Computed values

Calculations on the B_Si-S_C complex in 4H-SiC (4H polytype, charge +1, Cs symmetry, atom: the defect's B, with 3 C and 1 S as neighbours) with HSE06 at r2SCAN's lattice yield a single-atom (Einstein) wavenumber (stiffest axis, with all other atoms held) of 714 cm-1.

Calculations on the C_N-N_O complex in sinoite (Si2N2O) (charge -1, spin 1/2, about C1 symmetry, nucleus: N with 2 Si at 1.62 Å, part of the defect, 2.76 Å from the atom with the most spin) with PBEsol on HSE06 geometries yield an isotropic ¹⁴N hyperfine coupling a of 32.3 MHz, an axial ¹⁴N hyperfine coupling b (A∥ = a + 2b) of 6.51 MHz, a quadrupole coupling eQVzz/h of ¹⁴N of 0.97 MHz and a net spin on the atom (in its Voronoi cell) of 0.146 electrons.

With ωB97M-V/C-PCM//B3LYP-D4, we obtain for the aqueous oxidation of the Si-H bond of Si(OH)3-H by H2O2 with NH3 (3 further explicit waters, etchant at 1 mol/L, its parts already together, multistep oxidation) (remark: this method missed its lab check; probably too high, as this functional overestimates saddles with a long O-O bond) a Gibbs energy of the second transition state relative to the separated reactants (H-O forms, Si-H breaks, O-O breaks and H transfer, 25 °C) of 86.6 kJ/mol.

Calculations on the reaction H(g) → H(surface) on diamond(111), with one H on each top C atom, after adsorbing 13.7 H per nm² (0.88 nm² supercell) with rev-vdW-DF2//r2SCAN+rVV10 (remark: r2SCAN+rVV10 missed its lab check on metals; a rebuilt layer, which a real surface needn't reach) yield a mean reaction energy (from zero up to this coverage) of -2.22 eV.

With r2SCAN, we obtain for the (-2 0 1) face of Ga2O3 (space group C2/m, no. 12) (β-gallia-type structure, axes b < c < a, β = 104°, 18.8 Å slab, relaxed in the 1×1 cell, a corrugated cut whose sides interlock by 0.03 Å, with Ga outermost on both sides, for the O atom 0.87 Å below the outermost atom) an outward displacement from the bulk site of -0.59 Å, a lateral displacement from the bulk site of 1.00 Å, a Bader charge of -1.26 e and a shortest O-Ga distance of 1.803 Å.

Calculations on the Ga_As defect in ZB GaAs (net magnetization 3 μB (q = +1), 2 μB (q = 0)) with HISS (remark: the spin is unsure) yield a mass-weighted displacement ΔQ between the charge states (+1/0) of 2.57 amu^½ Å and a largest displacement of an atom between the charge states (+1/0) of 0.12 Å.

Calculations on CH3N(CH3)CH2CH2NCH2 on the Al-terminated (10-11) surface of Ni2Al3 with optB88-vdW//rev-vdW-DF2 (remark: the same calculation in rev-vdW-DF2 missed its lab check) yield an adsorption energy (negative if bound) of -3.25 eV and a formation energy (against CH4(g), NH3(g) and H2(g)) of 2.87 eV.

Calculations on the reaction La-O + H2 → La-H + H-O of one molecule with one La-O bond in non-crystalline La2O3 (at the bond with the lowest TS energy found) with r2SCAN on r2SCAN+rVV10 geometries (remark: barely checked against measurements; a learned potential made the glass; probably about 0.2 eV too low, to judge by coupled cluster on molecules; the search is unsure in glasses with a metal; not counting bonds whose product is barely a minimum; the attacked bond doesn't fully break) yield an activation barrier (from the molecule's lowest state beside the bond) of 0.10 eV.

With r2SCAN+rVV10//rev-vdW-DF2, we obtain for the reaction Ni(Me-amd)2(g) + 8 N2O(g) → Ni(s) + 4 CO2(g) + 4 HCN(g) + 7 H2(g) + 8 N2(g) (Me-amd: N,N'-dimethylacetamidinate) (remark: this method missed its lab check, putting depositions too far uphill) an electronic reaction energy of -11.23 eV, a reaction free energy with each gas at 1 bar (200 °C) of -22.46 eV, a reaction free energy with each gas at 1 bar (300 °C) of -24.37 eV and a reaction free energy with each gas at 1 bar (400 °C) of -26.31 eV.

Calculations on amorphous In-Ga oxide (In:Ga = 1:5) (defect-free) with r2SCAN (remark: such values missed their lab check; a learned potential made the glass) yield a mean size of the quadrupole coupling C_Q of ⁷¹Ga (highest of 8 quenched samples) of 18.6 MHz and a scatter (1σ) of the mean size of the quadrupole coupling C_Q of ⁷¹Ga (over 8 quenched samples) of 0.9 MHz.

Calculations on Li on Zn's site next to N on O's site in InGaZnO4 (space group P2/m) (with its cations ordered, on the O site with 2 Ga + 2 Zn neighbours at a mean 2.03 Å, net spin 2 μB at charge +2 and 1 μB at charge +1, in a metastable form at charge +2) with HISS (remark: one charge is never the lowest (negative U); such values missed their lab check) yield a relaxation energy (charge +2, from the geometry of charge +1) of 1.57 eV, a Huang Rhys factor (charge +2, from the geometry of charge +1) of 62, an effective phonon energy (charge +2, along the +2/+1 configuration coordinate) of 22 meV, a relaxation energy (charge +1, from the geometry of charge +2) of 1.70 eV, a Huang Rhys factor (charge +1, from the geometry of charge +2) of 52 and an effective phonon energy (charge +1, along the +2/+1 configuration coordinate) of 30 meV.

With PBEsol on rescaled r2SCAN geometries, we obtain for a self-supporting film (orientation (110), thickness 1.14 nm) of WSi2 (space group I4/mmm, no. 139) (5 atomic planes, ordered array of 5.6 H adatoms per nm² on the upper surface) a density of states at the Fermi level (per atom of the conductor) of 0.421 states/(eV atom).

With ωB97X-D3(BJ), we obtain for gaseous SbCl2(NEtMe)⁺ (doublet, cation of: dichloro(ethylmethylamido)antimony) (remark: the ion is at best metastable) a zero-point energy of 3.052 eV.

With LDA, we obtain for wurtzite AlN with 25% Y on the cation sublattice, the Y atoms occupying only every other basal plane (unstressed, Al36Y12N48 simulation cell, collective (uniform) polarization switching through a layered hexagonal intermediate structure) (remark: not checked against measurements) a switching barrier of 164.5 meV per formula unit and an energy of the reversed state relative to the start, with the dopants left in place of -0.1 meV per formula unit.

Calculations on the Ti_B defect in c-BN (charge 0, spin 1/2, about D2d symmetry, nucleus: B with 4 N at 1.52 to 1.58 Å, 2.62 Å from the atom with the most spin, mean of 8 alike) with HSE06 (remark: in a test radical the isotropic part was over 25% off the all-electron value) yield a principal ¹¹B hyperfine value (smallest in size) of 10.2 MHz, a principal ¹¹B hyperfine value (middle in size) of 10.8 MHz, a principal ¹¹B hyperfine value (largest in size) of 14.7 MHz and a core-polarization part of the isotropic ¹¹B hyperfine coupling of -0.47 MHz.

Calculations on an H atom (neighbours Zn at 1.63 Å (which has 3 O), Zn at 1.72 Å (3 O); nearest O at 2.50 and 2.62 Å) at interstitial H (charge -1; as H on metal; nearest metals Zn at 1.6 Å, Zn at 1.7 Å, Zn at 2.8 Å, Zn at 2.8 Å and Ga at 2.9 Å) in non-crystalline In–Ga–Zn oxide with [In]:[Ga]:[Zn] = 1:3:6 with r2SCAN (remark: such values missed their lab check, which had only other elements; a learned potential made the glass; usually not the lowest form at this charge; includes a lasting rearrangement of the glass) yield a quadrupole coupling C_Q of ²H of 0.055 MHz and a field-gradient asymmetry η of 0.59.